First-principles data

crystal & space group & case & functional & remark & result \\
\hline
monoclinic ZrO2 & P21/c & Al on Zr's site next to N on O's site, charge -1, spin 1/2, on the O site with 3 Zr at a mean 2.09 Å, about C1 symmetry, nucleus: N with 1 Al at 2.00 Å and 2 Zr at 2.20 to 2.22 Å, part of the defect and with the most spin & DFT-HSE06 & this charge is never the stable one & ¹⁴N principal hyperfine coupling constant (smallest in magnitude) -17.3 MHz; ¹⁴N principal hyperfine coupling constant (middle by magnitude) -17.8 MHz; ¹⁴N HFC tensor principal value of greatest magnitude 94.5 MHz; core-polarization correction to the ¹⁴N Fermi-contact hyperfine coupling -38.0 MHz \\
V_O near the SiO₂/4H-SiC(11̄00) interface & - & d = 1.3 Å from interface 1 into a-SiO₂, local coordination 2 × Si & TASK & one site in one model; its rebonding leaves an atom further out short of a bond; not converged with the cell's size; the same calculation in HSE06 missed its lab check & U_eff = E(q+1) + E(q−1) − 2E(q) at q = +1 -2.13 eV \\